DFT results

Q: What does r2SCAN meta-GGA give for a (001) slab of YIr<sub>4</sub>Ge<sub>6</sub> [I-42m, #121] (8.9 Å slab)?
A: The mean distance to the nearest neighbour is 2.487 Å, the distance between the film's outermost nuclei is 8.339 Å and the shortest distance between two atoms is 2.395 Å.

Task: estimate the MS0 result for a neutral Zn-site vacancy (V<sub>Zn</sub>) (site 6 of 7) in ordered Mg<sub>0.125</sub>Zn<sub>0.875</sub>S<sub>0.875</sub>Te<sub>0.125</sub> [P1, #1] (32 atoms/cell) (remark: doubtful: the moment doesn't fit the electron count, so bands are partly filled on this k-mesh).
Answer: net spin moment of the cell 1.106 μB and largest spin moment on one atom 0.301 μB

Task: estimate the GGA-PBEsol result for Cs<sub>2</sub>CdPbO<sub>4</sub> [P2/m, #10].
Answer: electron effective mass 0.33 m_e

Task: estimate the SG4 result for a (100) slab of Ta<sub>2</sub>Co [I4/mcm, #140] (6.1 Å slab) (remark: doubtful: it includes the strain energy of another functional's geometry).
Answer: surface energy 3.33 J/m2

Task: estimate the r2SCAN meta-GGA result for ScGaO<sub>3</sub> [P6<sub>3</sub>cm, #185].
Answer: formation energy -3.00 eV/atom

Q: What does GGA-PBEsol give for ScIn3Si4O14 [R-3m]?
A: The transverse speed of sound in a polycrystal is 4.455 km/s and the elastic Debye temperature is 699.5 K.

Q: What does r2SCAN meta-GGA give for a (10-10) slab of Ni<sub>3</sub>Sn [P6<sub>3</sub>/mmc, #194] (9.1 Å slab)?
A: The density of states within about 0.2 eV of the Fermi level is 1.008 states/eV per atom.

Task: estimate the GGA-PBEsol result for ordered Zn<sub>0.75</sub>Cd<sub>0.25</sub>S<sub>0.25</sub>Se<sub>0.25</sub>Te<sub>0.5</sub> [Amm2, #38].
Answer: electron effective mass 0.09 m_e

Q: What does optB86b-vdW give for a (10-10) slab of Mg<sub>2</sub>Y<sub>3</sub>In [P-3m1, #164] (9.1 Å slab)?
A: The work function is 3.48 eV.

Q: What does HISS give for a substitutional Pd impurity at the Ca site (Pd<sub>Ca</sub>) in brownmillerite dicalcium aluminate (6.25% Pd-doped)?
A: The computed widest gap near the Fermi level is 3.887 eV, the computed gap between filled and empty levels is 3.887 eV, the net spin moment of the cell is 2 μB and the largest spin moment on one atom is 1.458 μB.

Task: estimate the r²SCAN+rVV10 result for a (010) slab of Ag<sub>2</sub>SnSSe<sub>2</sub> [Cmc2<sub>1</sub>, #36] (3.6 Å slab).
Answer: electron affinity 4.12 eV

Task: estimate the DFT-LDA result for the (11-20) surface of Ti4C3Bi [R-3m] (4.7 Å film).
Answer: work function 3.78 eV

Q: What does r2SCAN meta-GGA give for a (11-20) slab of TiNbMo [P3m1, #156] (8.9 Å slab)?
A: The work function is 4.47 eV.

Q: What does r2SCAN meta-GGA give for Ni substituting for Cr (site 1 of 2) in ScVCr2O6 [R3] (1 in 8)?
A: The net spin moment of the cell is 16 μB and the largest spin moment on one atom is 2.534 μB.

Q: What does r²SCAN+SOC give for a substitutional Y impurity at the Ca site (Y<sub>Ca</sub>) in Ca<sub>2</sub>Pd<sub>3</sub>Zn [R-3m, #166] (on 1 of 8 sublattice sites)?
A: The density of states within about 0.4 eV of the Fermi level is 0.360 states/eV per atom.

Q: What does HSE06 hybrid DFT give for a substitutional Zr impurity at the Pt site (Zr<sub>Pt</sub>) (site 1 of 3) in platinum monosulfide [P4<sub>2</sub>/m, #84] (on 1 of 16 sublattice sites) (remark: doubtful: it includes the strain energy of another functional's geometry)?
A: The substitution energy is -0.93 eV.